First-principles data

crystal & functional & remark & result \\
\hline
tetragonal CdGeAs2 (110)/cubic InP (110) interface & r²SCAN+rVV10 & not checked against measurements & valence offset (film less substrate) 0.42 eV; conduction offset (film less substrate) -0.52 eV \\
cubic CdS (100)/orthorhombic Mg2SiO4 (101) interface & r²SCAN+rVV10 with HSE06 band edges & - & valence offset (film less substrate) 1.36 eV; conduction offset (film less substrate) -3.31 eV \\
tetragonal Ba3In2O6 (001)/cubic Rb2Te (110) interface & r²SCAN+rVV10 with HSE06 band edges & - & valence offset (film less substrate) -1.19 eV; conduction offset (film less substrate) -1.60 eV \\
P42/mnm GeO2(110) on F-43m SiC(110) & r²SCAN+rVV10 with HSE06 band edges & - & valence offset (film less substrate) -1.95 eV; conduction offset (film less substrate) -0.42 eV \\
Fm-3m PbSe(100) on P63/mmc MoTe2(0001) & r²SCAN+rVV10 with HSE06 band edges & - & valence offset (film less substrate) 0.61 eV \\
orthorhombic YF3 (010)/SiC (110) [F-43m] interface & r²SCAN+rVV10 with HSE06 band edges & - & valence offset (film less substrate) -5.63 eV; conduction offset (film less substrate) 2.46 eV \\
cubic GaP (110)/tetragonal CuGaSe2 (110) interface & HSE & - & valence offset (film less substrate) -0.23 eV \\
pyroxene-type BiGaO3 (001)/tetragonal CaO2 (001) interface & r²SCAN+rVV10 with HSE06 band edges & - & valence offset (film less substrate) -0.27 eV; conduction offset (film less substrate) -2.44 eV \\